Task: estimate the GGA-PBE result for Hf3Mo2WN6 [P-62m] (remark: doubtful: it includes the strain energy of another functional's geometry).
Answer: excess enthalpy over a mechanical mixture of P-6m2 HfWN2 and P-6m2 HfMoN2 -0.574 meV/atom